Simulation summary

ωB97M(2) with measured sublimation enthalpies and rev-vdW-DF2's formation energy of the solid run on reaction Mo(N(CH3)2)4(g) + 2 SiH4(g) → MoSi2(s) + 4 HN(CH3)2(g) + 2 H2(g) (remark: the same calculation in ωB97M-V missed its lab check) finished: enthalpy change of the reaction at 298 K = -3.76 eV
ωB97M(2) with measured sublimation enthalpies run on reaction W((CH3)3CN)2(N(CH3)2)2(g) + 12 HCOOH(g) → W(s) + 24 CO(g) + 27 H2(g) + 2 N2(g) (remark: the same calculation in ωB97M-V missed its lab check) finished: enthalpy change of the reaction at 298 K = 22.57 eV